detailed balance with unit sticking on rev-vdW-DF2 predicts that adsorbed Al(CH3)3 on the Al/Cu-terminated (001) facet of the η2 phase of CuAl (lattice parameters a > c > b) (remark: this method missed its lab check on binding energies) has a lg(k_des/s⁻¹) at T = 200 °C of 5.7, a lg(k_des/s⁻¹) at T = 300 °C of 7.9 and a lg(k_des/s⁻¹) at T = 400 °C of 9.4.